Computed values

Within HISS, tetragonal Al2PN (P4/mmm) (remark: doubtful: the cell and its end members may not have kept one structure) is found to have an alloy formation enthalpy from the Fm-3m parent compounds AlN and AlP of 703.5 meV/atom.